Relaxed structures from a DFT study of the reaction O-Sn(tBu)(NMe2)2* + H2O → O-Sn(tBu)(NMe2)(OH)* + HNMe2 (co-reactant's ligand exchange; following O-H* + Sn(tBu)(NMe2)3 → O-Sn(tBu)(NMe2)2* + HNMe2; the grafted Sn is bonded to one O of the surface) on α-cristobalite SiO2(101) with 4.9 single silanols per nm²

They can include metastable forms, forms that only their symmetry keeps from distorting, and reference structures, such as a clean host or a free molecule. Many lattices were held, and may come from another functional. Learned potentials proposed many of the starting structures, and made any amorphous part.

A slab (8 C, 38 H, 2 N, 65 O, 32 Si and 1 Sn atoms), relaxed in r2SCAN+rVV10 with the first 40 atoms held:
146
Lattice="12.8567 0 0 -2.0524 12.6918 0 0 0 25" pbc="T T F"
H 7.08 2.814 6
H 3.353 5.987 6
H -0.375 9.16 6
H 8.755 12.333 6
H 1.73 0.184 6.474
H 10.859 3.357 6.474
H 7.132 6.53 6.474
H 3.405 9.703 6.474
O 5.86 1.102 7.332
O 2.133 4.275 7.332
O 11.262 7.448 7.332
O 7.535 10.621 7.332
Si 6.589 2.542 7.355
Si 2.862 5.715 7.355
Si -0.866 8.888 7.355
Si 8.264 12.061 7.355
Si 2.254 0.295 7.843
O 9.267 0.518 7.774
Si 11.383 3.467 7.843
O 5.539 3.691 7.774
Si 7.656 6.64 7.843
O 1.812 6.864 7.774
Si 3.929 9.813 7.843
O 10.941 10.037 7.774
O 0 2.816 7.898
O 9.129 5.989 7.898
O 5.402 9.162 7.898
O 1.675 12.335 7.898
Si 5.232 0.017 8.345
O 2.383 1.84 8.29
Si 1.505 3.19 8.345
O 11.512 5.013 8.29
Si 10.634 6.363 8.345
O 7.785 8.186 8.29
Si 6.907 9.536 8.345
O 4.058 11.358 8.29
O 7.806 2.577 8.414
O 4.078 5.75 8.414
O 0.351 8.923 8.414
O 9.481 12.096 8.414
Si 9.101 1.719 8.845
Si 5.381 4.89 8.849
Si 10.776 11.238 8.847
O 10.411 2.669 8.868
O 6.681 5.849 8.867
Si 1.653 8.067 8.855
O 2.956 9.021 8.865
O -0.776 12.192 8.868
O 5.257 0.662 9.833
O 1.494 3.793 9.842
O 10.696 7.018 9.816
O 6.947 10.18 9.822
O 8.846 1.144 10.327
O 5.216 4.286 10.341
O 10.543 10.645 10.331
O 1.492 7.496 10.362
O 9.364 5.256 11.205
O 5.547 8.47 11.217
O 1.787 11.661 11.197
Si 4.647 0.371 11.302
Si 0.941 3.579 11.34
Si 10.063 6.715 11.259
Si 6.31 9.898 11.273
O 0.196 2.153 11.473
O 8.981 7.859 11.614
O 3.641 1.564 11.736
O -0.074 4.782 11.709
O 5.28 11.073 11.651
Si 9.439 1.283 11.824
Si 5.772 4.492 11.849
Si 11.085 10.804 11.844
O 10.904 0.614 11.858
Si 1.999 7.713 11.886
O -0.293 10.169 11.968
O 7.256 3.894 12.051
O 3.468 7.087 12.13
O 5.863 6.058 12.213
O 9.618 2.836 12.253
Si 8.806 4.227 12.333
O 2.099 9.274 12.289
Si 1.22 10.637 12.321
O -1.654 12.351 12.292
O 5.818 0.337 12.417
Si 12.371 1.015 12.411
O 2.189 3.675 12.364
O 11.22 6.789 12.386
Si 5.028 7.431 12.35
O 7.491 9.892 12.381
Si 8.793 9.009 12.74
O 8.428 0.522 12.822
Si 3.46 2.768 12.799
O 4.782 3.699 12.849
Si -0.317 5.951 12.806
O 10.085 9.979 12.822
Si 5.11 12.203 12.805
O 0.961 6.944 12.867
O 1.328 11.386 13.729
O 9.008 4.93 13.797
O 5.267 8.066 13.828
O 12.222 1.47 13.947
H 9.916 4.91 14.136
H 6.185 8.248 14.076
H 8.711 7.361 14.239
O 8.474 8.296 14.177
O 3.074 2.272 14.292
O -0.678 5.341 14.264
O 5.026 11.578 14.286
H -0.079 2.143 14.381
H -0.602 9.282 14.486
H -0.064 4.681 14.646
H 4.331 10.944 14.587
H -1.451 11.762 14.732
H 3.45 1.494 14.839
H 2.229 8.552 14.846
H 1.767 2.998 14.955
O 0.88 3.329 15.274
H 5.948 0.494 15.395
H 3.783 8.159 15.571
C -0.712 9.198 15.571
C 2.859 8.721 15.724
Sn 1.459 11.288 15.687
H 11.117 8.853 15.753
C -1.553 11.541 15.796
H 5.391 2.105 15.885
H -0.03 8.424 15.93
N 3.175 10.148 15.863
H 10.299 11.121 15.942
N 3.949 0.591 16.093
C 5.348 1.035 16.128
H 0.862 3.201 16.226
C -0.518 10.534 16.288
H -1.515 12.489 16.339
H 2.343 8.313 16.609
H 4.959 9.805 16.896
C 4.025 10.363 17.032
H 2.145 0.917 17.145
H 5.801 0.9 17.12
H 3.259 2.3 17.096
H 4.286 11.418 17.131
C 3.199 1.206 17.187
C -0.588 10.351 17.799
H 3.568 10.017 17.974
H -1.581 9.966 18.069
H 3.592 0.94 18.18
H 0.151 9.63 18.163
H -0.445 11.293 18.34

A slab (8 C, 38 H, 2 N, 65 O, 32 Si and 1 Sn atoms), relaxed in r2SCAN+rVV10 with the first 40 atoms held:
146
Lattice="12.8567 0 0 -2.0524 12.6918 0 0 0 25" pbc="T T F"
H 7.08 2.814 6
H 3.353 5.987 6
H -0.375 9.16 6
H 8.755 12.333 6
H 1.73 0.184 6.474
H 10.859 3.357 6.474
H 7.132 6.53 6.474
H 3.405 9.703 6.474
O 5.86 1.102 7.332
O 2.133 4.275 7.332
O 11.262 7.448 7.332
O 7.535 10.621 7.332
Si 6.589 2.542 7.355
Si 2.862 5.715 7.355
Si -0.866 8.888 7.355
Si 8.264 12.061 7.355
Si 2.254 0.295 7.843
O 9.267 0.518 7.774
Si 11.383 3.467 7.843
O 5.539 3.691 7.774
Si 7.656 6.64 7.843
O 1.812 6.864 7.774
Si 3.929 9.813 7.843
O 10.941 10.037 7.774
O 0 2.816 7.898
O 9.129 5.989 7.898
O 5.402 9.162 7.898
O 1.675 12.335 7.898
Si 5.232 0.017 8.345
O 2.383 1.84 8.29
Si 1.505 3.19 8.345
O 11.512 5.013 8.29
Si 10.634 6.363 8.345
O 7.785 8.186 8.29
Si 6.907 9.536 8.345
O 4.058 11.358 8.29
O 7.806 2.577 8.414
O 4.078 5.75 8.414
O 0.351 8.923 8.414
O 9.481 12.096 8.414
Si 9.1 1.718 8.846
Si 5.379 4.89 8.846
Si 1.655 8.069 8.849
O 10.409 2.67 8.867
O 6.682 5.845 8.867
O 2.957 9.023 8.866
Si 10.776 11.237 8.851
O -0.776 12.192 8.867
O 5.273 0.656 9.832
O 1.473 3.788 9.85
O 10.705 7.005 9.823
O 6.957 10.185 9.82
O 8.842 1.145 10.327
O 5.176 4.29 10.331
O 10.558 10.636 10.334
O 1.506 7.494 10.356
O 9.396 5.234 11.226
O 5.601 8.442 11.206
O 1.798 11.665 11.206
Si 4.669 0.368 11.304
Si 10.09 6.692 11.273
Si 6.337 9.884 11.274
Si 0.971 3.542 11.365
O 0.236 2.116 11.497
O 9.003 7.825 11.642
O 3.672 1.567 11.725
O 5.29 11.037 11.665
O 10.927 0.599 11.813
Si 9.457 1.255 11.818
Si 5.778 4.47 11.822
O -0.06 4.726 11.791
Si -1.745 10.786 11.846
O 7.262 3.849 11.926
Si 2.048 7.729 11.864
O -0.264 10.151 11.964
O 3.508 7.084 12.1
O 5.9 6.031 12.207
O 9.62 2.806 12.277
Si 8.788 4.184 12.302
Si 5.071 7.408 12.337
O 2.147 9.286 12.269
Si 1.243 10.635 12.328
O -1.638 12.326 12.306
O 5.845 0.323 12.414
Si 12.377 0.987 12.429
O 2.236 3.668 12.36
O 11.264 6.768 12.389
O 7.527 9.882 12.373
Si 8.818 8.993 12.749
O 8.459 0.479 12.818
Si 3.495 2.752 12.813
Si -0.252 5.963 12.797
O 1.004 6.972 12.849
O 10.121 9.945 12.826
Si 5.127 12.177 12.812
O 4.82 3.684 12.852
O 1.34 11.358 13.748
O 8.901 4.885 13.782
O 5.295 8.044 13.816
O 12.16 1.432 13.947
H 6.206 8.242 14.075
H 8.682 7.341 14.232
O 8.495 8.288 14.19
O 3.125 2.242 14.292
H 9.592 4.521 14.344
O -0.459 5.359 14.315
O 5.038 11.559 14.294
H -0.097 2.012 14.492
H -0.562 9.265 14.577
H 4.335 10.937 14.609
H -1.418 11.743 14.734
H 2.222 8.583 14.824
H 3.524 1.488 14.852
H 1.681 2.869 15.025
H 0.493 3.883 15.028
H -0.478 6.022 15.011
O 0.786 3.032 15.395
H 6.024 0.476 15.477
H 3.782 8.157 15.519
C 2.866 8.725 15.696
C -0.685 9.217 15.664
Sn 1.493 11.312 15.712
C -1.517 11.569 15.807
H 11.14 8.886 15.85
N 3.195 10.146 15.862
H 5.471 2.092 15.957
H 10.332 11.164 15.974
N 4.006 0.6 16.116
H -0.003 8.461 16.064
C 5.409 1.021 16.194
C -0.486 10.577 16.336
H -1.471 12.539 16.307
H 2.361 8.302 16.581
H 4.984 9.768 16.878
C 4.052 10.327 17.032
H 2.161 0.996 17.078
H 3.317 2.324 17.094
H 5.829 0.88 17.2
C 3.222 1.235 17.18
H 4.319 11.377 17.156
C -0.563 10.447 17.852
H 3.598 9.96 17.966
H -1.558 10.072 18.131
H 3.56 0.946 18.186
H 0.175 9.74 18.246
H -0.424 11.408 18.356

A slab (8 C, 38 H, 2 N, 65 O, 32 Si and 1 Sn atoms), relaxed in r2SCAN+rVV10 with the first 40 atoms held:
146
Lattice="12.8567 0 0 -2.0524 12.6918 0 0 0 25" pbc="T T F"
H 7.08 2.814 6
H 3.353 5.987 6
H -0.375 9.16 6
H 8.755 12.333 6
H 1.73 0.184 6.474
H 10.859 3.357 6.474
H 7.132 6.53 6.474
H 3.405 9.703 6.474
O 5.86 1.102 7.332
O 2.133 4.275 7.332
O 11.262 7.448 7.332
O 7.535 10.621 7.332
Si 6.589 2.542 7.355
Si 2.862 5.715 7.355
Si -0.866 8.888 7.355
Si 8.264 12.061 7.355
Si 2.254 0.295 7.843
O 9.267 0.518 7.774
Si 11.383 3.467 7.843
O 5.539 3.691 7.774
Si 7.656 6.64 7.843
O 1.812 6.864 7.774
Si 3.929 9.813 7.843
O 10.941 10.037 7.774
O 0 2.816 7.898
O 9.129 5.989 7.898
O 5.402 9.162 7.898
O 1.675 12.335 7.898
Si 5.232 0.017 8.345
O 2.383 1.84 8.29
Si 1.505 3.19 8.345
O 11.512 5.013 8.29
Si 10.634 6.363 8.345
O 7.785 8.186 8.29
Si 6.907 9.536 8.345
O 4.058 11.358 8.29
O 7.806 2.577 8.414
O 4.078 5.75 8.414
O 0.351 8.923 8.414
O 9.481 12.096 8.414
Si 9.1 1.72 8.844
Si 5.38 4.89 8.844
O 10.41 2.669 8.867
O 6.68 5.849 8.865
Si 1.653 8.065 8.86
O 2.954 9.021 8.865
Si 10.777 11.242 8.851
O -0.771 12.19 8.869
O 1.549 3.82 9.826
O 10.688 7.009 9.821
O 6.937 10.187 9.82
O 5.238 0.612 9.854
O 8.842 1.151 10.328
O 5.209 4.259 10.32
O 1.484 7.5 10.369
O 10.538 10.706 10.359
O 0.155 2.108 11.248
O 9.286 5.289 11.211
O 5.476 8.525 11.21
Si 4.634 0.378 11.338
Si 0.918 3.54 11.278
Si 10.04 6.721 11.263
Si 6.273 9.934 11.266
O 1.767 11.669 11.348
O -0.131 4.725 11.611
O 8.998 7.902 11.613
O 5.274 11.139 11.63
O 3.643 1.605 11.707
Si 9.404 1.317 11.832
Si 5.734 4.512 11.828
O 10.878 0.659 11.899
Si 1.962 7.685 11.91
Si 11.05 10.841 11.884
O -0.337 10.209 12.03
O 7.203 3.89 12.08
O 5.859 6.09 12.112
O 9.586 2.873 12.244
O 3.446 7.093 12.154
Si 12.365 1.09 12.331
Si 8.749 4.25 12.341
Si 5.012 7.446 12.329
O 2.019 9.238 12.35
O 2.085 3.59 12.389
O 11.202 6.742 12.39
O 7.452 9.902 12.375
Si 1.179 10.622 12.443
O -1.692 12.391 12.39
O 5.802 0.375 12.459
Si -0.345 5.857 12.749
Si 8.757 9.034 12.745
O 8.407 0.559 12.838
Si 3.431 2.783 12.804
O 4.698 3.789 12.829
O 0.93 6.848 12.847
O 10.03 10.031 12.849
Si 5.094 12.226 12.828
O 12.394 1.842 13.777
O 8.953 4.944 13.809
O 5.31 8.02 13.815
O 1.224 11.282 13.897
H 6.233 8.196 14.05
H 9.863 4.919 14.143
H -0.419 4.197 14.234
O -0.696 5.121 14.163
H 8.692 7.381 14.247
O 8.423 8.305 14.168
H -0.651 12.505 14.212
O 3.152 2.224 14.287
O 5.038 11.558 14.279
H 0.024 1.365 14.474
H 2.032 1.143 14.665
H 4.267 11.088 14.728
H 2.237 8.928 14.77
H 3.756 1.644 14.925
O 1.493 0.369 15.005
H 3.865 8.524 15.301
H -1.489 10.458 15.321
H 6.224 0.49 15.521
C 2.937 9.013 15.604
H -0.388 9.091 15.55
H 5.827 2.175 15.9
N 3.198 10.424 15.918
Sn 1.459 11.577 15.856
N 4.222 0.845 16.131
C -0.989 9.842 16.073
C 5.66 1.13 16.198
H 2.53 8.46 16.463
H 11.081 9.309 16.625
H 5.014 10.053 16.904
H -1.52 12.391 17.043
H 2.436 1.437 17.098
H 3.721 2.652 17.083
C 4.037 10.508 17.112
C -0.168 10.674 17.056
H 6.059 1.01 17.214
C 3.514 1.58 17.188
H 4.214 11.548 17.394
H 1.084 8.985 17.679
C -1.045 11.71 17.747
H 3.603 9.979 17.975
C 0.483 9.785 18.112
H 3.83 1.273 18.195
H 11.02 11.179 18.293
H -0.485 12.297 18.482
H -0.309 9.312 18.71
H 1.112 10.355 18.802

A slab (8 C, 38 H, 2 N, 65 O, 32 Si and 1 Sn atoms), relaxed in r2SCAN+rVV10 with the first 40 atoms held:
146
Lattice="12.8567 0 0 -2.0524 12.6918 0 0 0 25" pbc="T T F"
H 7.08 2.814 6
H 3.353 5.987 6
H -0.375 9.16 6
H 8.755 12.333 6
H 1.73 0.184 6.474
H 10.859 3.357 6.474
H 7.132 6.53 6.474
H 3.405 9.703 6.474
O 5.86 1.102 7.332
O 2.133 4.275 7.332
O 11.262 7.448 7.332
O 7.535 10.621 7.332
Si 6.589 2.542 7.355
Si 2.862 5.715 7.355
Si -0.866 8.888 7.355
Si 8.264 12.061 7.355
Si 2.254 0.294 7.843
O 9.266 0.518 7.774
Si 11.383 3.467 7.843
O 5.539 3.691 7.774
Si 7.656 6.64 7.843
O 1.812 6.864 7.774
Si 3.929 9.813 7.843
O 10.942 10.037 7.774
O 0 2.816 7.898
O 9.129 5.989 7.898
O 5.402 9.162 7.898
O 1.675 12.335 7.898
Si 5.232 0.017 8.345
O 2.383 1.84 8.29
Si 1.505 3.19 8.345
O 11.512 5.013 8.29
Si 10.634 6.363 8.345
O 7.785 8.186 8.29
Si 6.907 9.536 8.345
O 4.058 11.358 8.29
O 7.806 2.577 8.414
O 4.078 5.75 8.414
O 0.351 8.923 8.414
O 9.48 12.096 8.414
Si 9.1 1.72 8.846
Si 5.378 4.892 8.845
O 10.41 2.669 8.868
O 6.681 5.847 8.867
Si 1.652 8.066 8.859
O 2.956 9.018 8.867
Si 10.777 11.242 8.856
O -0.771 12.189 8.867
O 5.252 0.634 9.844
O 1.562 3.809 9.83
O 10.687 6.999 9.828
O 6.952 10.169 9.825
O 8.835 1.16 10.333
O 5.178 4.29 10.329
O 1.466 7.502 10.368
O 10.548 10.708 10.367
O 9.28 5.274 11.209
O 5.502 8.479 11.215
O 1.783 11.632 11.242
Si 4.633 0.351 11.311
O 0.184 2.085 11.269
Si 0.931 3.519 11.28
Si 10.04 6.703 11.269
Si 6.287 9.897 11.265
O -0.122 4.71 11.596
O 9.005 7.884 11.633
O 5.27 11.093 11.61
O 3.63 1.556 11.713
Si 9.4 1.311 11.838
Si 5.706 4.5 11.842
O 10.874 0.668 11.894
Si 1.947 7.683 11.907
Si 11.05 10.865 11.899
O 7.18 3.877 12.041
O -0.335 10.228 12.049
O 3.428 7.082 12.138
O 5.826 6.066 12.203
O 9.555 2.867 12.277
Si 8.717 4.243 12.331
Si 4.988 7.438 12.349
O 5.799 0.329 12.436
Si 12.356 1.097 12.368
O 2.091 3.571 12.403
O 11.199 6.696 12.402
O 2.01 9.232 12.354
O 7.452 9.877 12.388
Si 1.196 10.639 12.388
O -1.707 12.404 12.4
Si -0.331 5.83 12.742
O 8.399 0.528 12.828
Si 3.421 2.729 12.809
O 4.693 3.732 12.832
Si 8.771 9.025 12.759
Si 5.095 12.19 12.794
O 0.922 6.844 12.854
O 10.035 10.029 12.851
O 12.221 1.861 13.783
O 8.866 4.96 13.798
O 5.216 8.072 13.828
O 1.346 11.386 13.79
H 12.151 4.085 14.029
H 6.124 8.3 14.072
H 9.744 4.911 14.196
O -0.593 5.042 14.159
H 8.637 7.354 14.228
O 8.462 8.303 14.191
O 3.125 2.186 14.295
O 5.041 11.511 14.25
H 0.051 2.08 14.463
H 4.334 10.901 14.578
H -0.7 9.525 14.755
H -1.344 12.034 14.838
H 3.632 1.505 14.882
H 2.124 8.621 14.899
H 1.824 2.732 15.177
H 6.178 0.485 15.336
O 0.955 2.864 15.631
H 0.768 3.808 15.557
H 3.683 8.136 15.559
Sn 1.566 11.413 15.749
H 5.705 2.129 15.811
C 2.798 8.748 15.75
C -0.771 9.518 15.847
N 3.199 10.155 15.88
C -1.411 11.932 15.924
N 4.211 0.684 16.1
C 5.627 1.065 16.074
H 11.046 9.262 16.093
H -0.13 8.721 16.233
H 10.417 11.618 16.155
H 0.787 0.228 16.37
C -0.445 10.88 16.46
H 2.298 8.366 16.656
H 5.001 9.728 16.855
C 4.094 10.322 17.024
H 6.107 0.929 17.053
H 3.662 2.426 17.138
H 4.4 11.365 17.123
H 2.468 1.136 17.222
C 3.54 1.339 17.229
H 3.651 9.987 17.976
C -0.481 10.81 17.983
H 3.958 1.036 18.2
H -1.49 10.521 18.304
H 0.214 10.061 18.378
H -0.253 11.772 18.45

A slab (6 C, 31 H, 1 N, 65 O, 32 Si and 1 Sn atoms), relaxed in r2SCAN+rVV10 with the first 40 atoms held:
136
Lattice="12.8567 0 0 -2.0524 12.6918 0 0 0 25" pbc="T T F"
H 7.08 2.814 6
H 3.353 5.987 6
H -0.375 9.16 6
H 8.755 12.333 6
H 1.73 0.184 6.474
H 10.859 3.357 6.474
H 7.132 6.53 6.474
H 3.405 9.703 6.474
O 5.86 1.102 7.332
O 2.133 4.275 7.332
O 11.262 7.448 7.332
O 7.535 10.621 7.332
Si 6.589 2.542 7.355
Si 2.862 5.715 7.355
Si -0.866 8.888 7.355
Si 8.264 12.061 7.355
Si 2.254 0.295 7.843
O 9.267 0.518 7.774
Si 11.383 3.467 7.843
O 5.539 3.691 7.774
Si 7.656 6.64 7.843
O 1.812 6.864 7.774
Si 3.929 9.813 7.843
O 10.941 10.037 7.774
O 0 2.816 7.898
O 9.129 5.989 7.898
O 5.402 9.162 7.898
O 1.675 12.335 7.898
Si 5.232 0.017 8.345
O 2.383 1.84 8.29
Si 1.505 3.19 8.345
O 11.512 5.013 8.29
Si 10.634 6.363 8.345
O 7.785 8.186 8.29
Si 6.907 9.536 8.345
O 4.058 11.358 8.29
O 7.806 2.577 8.414
O 4.078 5.75 8.414
O 0.351 8.923 8.414
O 9.481 12.096 8.414
Si 5.379 4.891 8.85
Si 10.773 11.237 8.846
Si 9.109 1.72 8.853
O 10.409 2.679 8.864
O 6.68 5.848 8.865
Si 1.652 8.066 8.854
O 2.954 9.022 8.866
O -0.774 12.185 8.87
O 5.243 0.648 9.834
O 1.539 3.829 9.824
O 10.683 7.011 9.819
O 6.908 10.184 9.826
O 5.194 4.292 10.339
O 10.49 10.653 10.324
O 8.951 1.151 10.358
O 1.479 7.485 10.355
O 0.142 2.113 11.237
O 9.24 5.31 11.195
Si 4.605 0.39 11.296
Si 0.893 3.55 11.27
Si 10.014 6.732 11.252
O 5.499 8.508 11.258
Si 6.279 9.928 11.289
O 1.773 11.663 11.256
O -0.149 4.738 11.617
O 8.977 7.918 11.596
O 3.593 1.596 11.669
O 5.265 11.115 11.692
Si 11.06 10.803 11.827
Si 9.441 1.36 11.889
Si 5.694 4.508 11.864
Si 1.953 7.689 11.891
O -0.329 10.144 11.886
O 10.911 0.743 12.148
O 7.171 3.899 12.099
O 3.429 7.086 12.15
O 5.816 6.076 12.215
O -1.645 12.357 12.248
O 9.565 2.926 12.275
Si 8.712 4.292 12.347
O 2.041 9.248 12.3
Si 1.158 10.609 12.331
O 5.782 0.405 12.405
Si 12.473 1.069 12.37
O 2.049 3.588 12.397
O 11.169 6.744 12.386
Si 4.983 7.45 12.376
O 7.473 9.932 12.382
Si -0.366 5.881 12.743
Si 8.77 9.042 12.743
O 8.383 0.597 12.836
Si 3.378 2.747 12.796
O 4.659 3.738 12.836
O 0.906 6.878 12.832
O 10.062 10.015 12.836
Si 5.07 12.276 12.809
O -0.112 1.729 13.841
O 8.917 5.022 13.797
O 1.136 11.285 13.772
O 5.217 8.072 13.86
H 0.823 1.772 14.102
H 9.819 4.975 14.148
H 6.137 8.213 14.125
O -0.712 5.183 14.178
H 8.675 7.374 14.225
O 8.432 8.308 14.161
O 3.032 2.133 14.251
H -0.33 4.313 14.341
O 4.91 11.717 14.318
H 4.325 10.954 14.558
H 3.725 1.622 14.746
H 1.896 8.667 14.864
H -1.39 11.906 14.981
H 5.558 0.41 15.222
H 3.452 8.049 15.421
H -1.243 10.23 15.526
O 4.687 0.554 15.629
C 2.634 8.731 15.669
Sn 1.662 11.505 15.651
N 3.157 10.099 15.78
C -1.328 11.267 15.865
H 1.692 1.121 16.366
H 10.578 11.36 16.408
H 2.165 8.385 16.604
H 4.94 9.567 16.738
C -0.193 11.676 16.797
C 4.072 10.215 16.917
H 4.437 11.241 17.011
C 1.722 0.442 17.222
H -0.005 9.703 17.726
H 0.779 0.561 17.773
H 2.537 0.764 17.876
H 3.617 9.906 17.871
C -0.117 10.754 18.01
H -1.052 10.842 18.582
H 0.703 11.019 18.683

A slab (6 C, 31 H, 1 N, 65 O, 32 Si and 1 Sn atoms), relaxed in r2SCAN+rVV10 with the first 40 atoms held:
136
Lattice="12.8567 0 0 -2.0524 12.6918 0 0 0 25" pbc="T T F"
H 7.08 2.814 6
H 3.353 5.987 6
H -0.375 9.16 6
H 8.755 12.333 6
H 1.73 0.184 6.474
H 10.859 3.357 6.474
H 7.132 6.53 6.474
H 3.405 9.703 6.474
O 5.86 1.102 7.332
O 2.133 4.275 7.332
O 11.262 7.448 7.332
O 7.535 10.621 7.332
Si 6.589 2.542 7.355
Si 2.862 5.715 7.355
Si -0.866 8.888 7.355
Si 8.264 12.061 7.355
Si 2.254 0.295 7.843
O 9.267 0.518 7.774
Si 11.383 3.467 7.843
O 5.539 3.691 7.774
Si 7.656 6.64 7.843
O 1.812 6.864 7.774
Si 3.929 9.813 7.843
O 10.941 10.037 7.774
O 0 2.816 7.898
O 9.129 5.989 7.898
O 5.402 9.162 7.898
O 1.675 12.335 7.898
Si 5.232 0.017 8.345
O 2.383 1.84 8.29
Si 1.505 3.19 8.345
O 11.512 5.013 8.29
Si 10.634 6.363 8.345
O 7.785 8.186 8.29
Si 6.907 9.536 8.345
O 4.058 11.358 8.29
O 7.806 2.577 8.414
O 4.078 5.75 8.414
O 0.351 8.923 8.414
O 9.481 12.096 8.414
Si 5.378 4.89 8.85
Si 10.773 11.238 8.847
Si 9.109 1.72 8.853
O 10.409 2.678 8.864
O 6.68 5.848 8.865
Si 1.653 8.065 8.854
O 2.954 9.022 8.866
O -0.773 12.185 8.87
O 5.242 0.643 9.836
O 1.542 3.834 9.822
O 10.686 7.009 9.82
O 6.909 10.185 9.826
O 5.193 4.287 10.337
O 10.491 10.666 10.331
O 8.945 1.151 10.356
O 1.482 7.478 10.353
O 0.157 2.1 11.218
O 9.242 5.308 11.195
Si 4.611 0.384 11.301
Si 0.899 3.543 11.266
Si 10.02 6.727 11.254
O 5.506 8.502 11.25
Si 6.283 9.924 11.289
O 1.782 11.655 11.269
O -0.152 4.722 11.617
O 8.986 7.915 11.6
O 3.596 1.586 11.675
O 5.267 11.107 11.701
Si 11.062 10.81 11.835
Si 9.443 1.357 11.886
Si 5.695 4.499 11.862
Si 1.958 7.676 11.889
O -0.329 10.147 11.886
O 10.916 0.742 12.129
O 7.174 3.89 12.094
O 3.436 7.081 12.149
O 5.821 6.068 12.21
O 9.568 2.922 12.276
Si 8.712 4.288 12.345
O 2.04 9.234 12.3
Si 1.162 10.597 12.336
O -1.644 12.36 12.275
O 5.791 0.405 12.407
Si 12.474 1.076 12.362
O 2.055 3.586 12.391
O 11.177 6.735 12.387
Si 4.992 7.443 12.37
O 7.479 9.927 12.38
Si -0.362 5.866 12.744
Si 8.776 9.04 12.746
O 8.391 0.591 12.837
Si 3.379 2.739 12.799
O 4.662 3.729 12.837
O 0.914 6.859 12.829
O 10.067 10.015 12.842
Si 5.075 12.273 12.815
O -0.132 1.777 13.817
O 8.913 5.018 13.796
O 1.137 11.255 13.786
O 5.239 8.067 13.851
H 0.794 1.802 14.109
H 6.162 8.203 14.11
H 9.813 4.97 14.151
O -0.704 5.168 14.179
H 8.677 7.371 14.225
O 8.437 8.305 14.163
O 3.018 2.132 14.252
H -0.357 4.278 14.317
O 4.911 11.717 14.323
H 4.356 10.931 14.56
H 3.677 1.585 14.751
H 2.003 8.572 14.864
H -1.036 9.96 15.241
H -1.214 12.476 15.238
H 5.502 0.391 15.285
H 3.56 7.987 15.456
O 4.617 0.494 15.673
C 2.728 8.661 15.678
Sn 1.686 11.396 15.666
N 3.229 10.039 15.771
C -0.878 10 16.323
C -1.021 12.5 16.314
H 1.511 0.76 16.563
H 2.249 8.325 16.612
H -0.317 9.11 16.626
H 5.024 9.547 16.729
H 10.988 9.944 16.797
C -0.198 11.297 16.758
H -1.996 12.474 16.819
C 4.146 10.18 16.905
H 4.492 11.213 16.992
H 3.698 9.87 17.862
C 0.059 11.314 18.26
H 0.656 10.457 18.587
H 0.562 12.23 18.582
H -0.903 11.262 18.787
